First-principles data

Nb6PbSn (space group Pm-3) by r2SCAN meta-GGA -> formation energy -0.1 eV/atom
LiMg2O2 (lithium magnesium oxide) (space group R-3m) by r²SCAN+rVV10 -> median-to-maximum ratio of the plasma frequencies along the three principal axes 1